## N5S5Cl [C2/c], C substituting for N (site 1 of 3), 1 in 20
r2SCAN+D3(BJ) results
M$_{tot}$ per cell: 1 Bohr magnetons
maximum local spin moment: 0.188 Bohr magnetons

## InIrMg$_2$O$_6$ [R3, #146], Ru$_{\mathrm{Ir}}$, 1 in every 4 substituted
optB88-vdW results
remark: not the ground state
M$_{tot}$ per cell: 8.999 Bohr magnetons
maximum local spin moment: 1.841 Bohr magnetons

## wolframite indium niobate, Si$_{\mathrm{In}}$, 1 in every 4 substituted
r2SCAN+D3(BJ)-ATM results
M$_{tot}$ per cell: 1 Bohr magnetons
maximum local spin moment: 0.385 Bohr magnetons

## NbTaMgBa$_3$O$_9$ [P3m1, #156], neutral Nb$_{\mathrm{i}}$, calculated in a cell of 30 atoms
PBEsol results
remark: doubtful: the moment doesn't fit the electron count, so bands are partly filled on this k-mesh
M$_{tot}$ per cell: 2.52 Bohr magnetons
maximum local spin moment: 0.974 Bohr magnetons

## bridgmanite (magnesium metasilicate) [Pnma, #62], C$_{\mathrm{O}}$ (4-fold site), 1 in every 24 substituted
PBEsol+SOC results
M$_{tot}$ per cell: 2 Bohr magnetons
maximum local spin moment: 0.775 Bohr magnetons
maximum absolute local orbital moment: 0.000 Bohr magnetons

## PdMg$_2$O$_4$ [Cmmm, #65], Cu$_{\mathrm{Pd}}$, 1 in every 4 substituted
r²SCAN results
M$_{tot}$ per cell: 1 Bohr magnetons
maximum local spin moment: 0.462 Bohr magnetons

## scheelite-type calcium molybdate, Lu$_{\mathrm{Ca}}$, 25% Lu-doped
r²SCAN results
M$_{tot}$ per cell: 1 Bohr magnetons
maximum local spin moment: 0.237 Bohr magnetons

## RuBa$_3$NaO$_6$ [R$\bar{3}$c, #167], Co$_{\mathrm{Ru}}$, 1 in every 4 substituted
LDA results
remark: not the ground state; doubtful: the moment doesn't fit the electron count, so bands are partly filled on this k-mesh
M$_{tot}$ per cell: 9.982 Bohr magnetons
maximum local spin moment: 1.703 Bohr magnetons

## Cu$_3$Li$_{12}$Se$_2$Br$_{13}$ [Cm, #8], two solute atoms far from each other
LDA results
remark: doubtful: the moment doesn't fit the electron count, so bands are partly filled on this k-mesh
M$_{tot}$ per cell: 0.828 Bohr magnetons
maximum local spin moment: 0.594 Bohr magnetons

## In$_5$AgS$_4$Se$_4$ [P$\bar{4}$2m, #111], neutral v$_{\mathrm{In}}$ (next to 4 S), calculated in a cell of 28 atoms
LDA results
remark: doubtful
M$_{tot}$ per cell: 0.341 Bohr magnetons
maximum local spin moment: 0.114 Bohr magnetons

## AlCo$_3$Mn$_5$Nb$_3$ [P3m1, #156], neutral Al$_{\mathrm{Nb}}$ (next to 3 Al, 6 Co, 6 Mn and 1 Nb), calculated in a cell of 36 atoms
rev-vdW-DF2 results
remark: doubtful
M$_{tot}$ per cell: 2.618 Bohr magnetons

## Mg2PN3 [Cmc21], Mn substituting for Mg, 1 in 16
r2SCAN+rVV10 results
M$_{tot}$ per cell: 5 Bohr magnetons
maximum local spin moment: 4.138 Bohr magnetons